Within SevenNet-0 (machine-learned potential), Li₃Ag₃Sn₂ in No. 25 is found to have a compression modulus of 47 GPa.
Within GW (G0W0@PBE), Al₂PSb in No. 160 (-1.5% biaxial strain parallel to (10-10)) is found to have a calculated direct band gap of 1.110 eV.
Fe₂Rh₃In in No. 164 (+1% biaxial strain parallel to (11-20)) was studied in PBE+SOC, where its DOS within ~0.2 eV of EF equals 0.979 states/eV per atom and its maximum local spin moment equals 3.193 Bohr magnetons.
Within GGA-PBEsol, SrCaRu₂O₆ in No. 121 (+2% biaxial strain parallel to (001)) is found to have an out-of-plane strain ε⊥ for the (001) orientation of -3.298 %.
CsAuO2 in P63/mmc was studied in GGA-PBEsol (remark: doubtful), where its E_form equals -0.5 eV/atom.
PdSe in P42/mmc was studied in r2SCAN meta-GGA, where its theoretical density equals 7.037 g/cm3, its ⟨dNN⟩ equals 2.450 Å, its lattice parameter along the a axis equals 3.674 Å, its unit-cell parameter c equals 6.482 Å and its mean bond length between the Pd site and its 4 nearest neighbours equals 2.450 Å. When PdSe (P42/m) is measured, the density is 7.8 g/cm³.
Within GGA-PBE, InGaAl₂O₆ in No. 8 (-2% uniaxial deformation along [100]) (remark: doubtful) is found to have a hole effective mass mh* harmonically averaged over directions of 0.901 mₑ.
AlTaN2O in C2/m (+1.6% biaxial strain in the (001) plane) was studied in GGA-PBEsol, where its largest O–ligand distance in the first coordination shell equals 1.987 Å and its out-of-plane strain ε⊥ for the (001) orientation equals -0.706 %.
Pb₂Si₃C₅ in No. 156 was studied in GGA-PBE (remark: doubtful: the gap is so narrow that the bands may be inverted), where its effective mass of electrons equals 0.12 mₑ.
A two-dimensional crystal of CoCl₂ (+4% uniaxial strain along the shortest lattice vector, other dimensions fixed) was studied in SevenNet-0 (machine-learned potential), where its strain-induced change in total energy equals 6.936 meV atom⁻¹ and its in-plane uniaxial stress (+ tensile, − compressive) equals 1.509 N/m.
Within DFT-LDA, In₃GaSe₃S in No. 156 is found to have an E_form of -0.5 eV/atom.
Within DFT-LDA, MgZnO₂ in No. 156 (+1.5% biaxial strain parallel to (0001)) is found to have a lowest Γ-point phonon frequency excluding acoustic modes (imaginary reported as negative) of 139.8 cm⁻¹ and an average ε∞ of 3.750.
Within GGA-PBE, Hf₂Zr₂C₃N in No. 166 (-2.4% biaxial strain parallel to (0001)) is found to have a DOS within ~0.2 eV of EF of 0.178 states/eV per atom, a strain-induced change in total energy of 25.16 meV atom⁻¹ and a ⟨σ∥⟩ (tension positive) of -13.80 GPa.
Within PET-OMat-S (machine-learned potential), MnNiAl in No. 194 is found to have an average volume per atom of 13 A^3/atom.
BaLaFe₂O₆ in No. 225 (-3% uniaxial deformation along [111]) was studied in WC, where its DOS within ~0.2 eV of EF equals 0.316 states/eV per atom, its spin polarization around the Fermi energy equals -43.33 % and its maximum local spin moment equals 2.838 Bohr magnetons.
calcite-type AlBO₃ was studied in GGA-PBEsol, where its calculated direct band gap equals 5.914 eV.